Calculated properties

Q: What does r2SCAN give for I2O5W2 (001) [C2/m] (against: water)?
A: The VBM depth below vacuum (semi-local functional) is 5.84 eV and the electron affinity χ from a semilocal functional is 5.16 eV.